Computed values

Task: estimate the HSE12 result for La4NbAs2Te (P2/m) (lattice fixed to that of La4SbAs2Te).
Answer: theoretical E_gap 0.00 eV